DFT results

* Sn₅S₂Se₃ (I4/mmm): MACE-MPA-0 (machine-learned potential) energy of formation -0.42 eV/atom